formula; symmetry; case; functional; remark; m_e* [m₀]; observed
Pb2GaNbO6; Fm-3m; -; HSE06 hybrid DFT; -; 0.27; -
cesium indium chloride (Cs2InCl5); P4/mmm, no. 123; -1% uniaxial strain along [100]; DFT (PBEsol); -; 0.61; -
zinc lanthanum bismuth oxide (Zn2LaBiO6); R-3, no. 148; +3.6% shear strain between [11-20] and [1-100]; HSE06 hybrid DFT; -; 0.45; -
MgCu2SiSe4; I-42m, no. 121; -; r2SCAN meta-GGA; -; 0.16; -
AuGaGeSe4; I-4, no. 82; -; DFT (PBEsol); -; 0.08; -
Bi2Te3; P-3m1; +1% biaxial strain in the (0001) plane; PBEsol+D3(BJ); -; 0.11; unstrained Bi2Te3 (tetradymite, R-3m): electron mass = 0.58 m_e (density-of-states)
C3H10Cl2N2O4; P-1, no. 2; -; TASK; doubtful; 4.60; -
lead orthosilicate; Pnma, no. 62; -; r2SCAN meta-GGA; -; 0.98; -
CsBrF2; R-3m, no. 166; -; AM05; -; 1.23; -
In5AlP5Sb; Pmm2, no. 25; -; GLLB-SC; -; 0.08; -
ZnHg2S3; Cc; -; r2SCAN meta-GGA; -; 0.07; -
Cs2KRbMg2Cd2Sb4; Fmm2, no. 42; +2.4% uniaxial strain along [100]; TASK; -; 0.23; -